AM05 predicts that cubic PtSnTi [F-43m, No. 216] (on the lattice of TiPtGe) has a calculated smallest direct gap of 1.797 eV.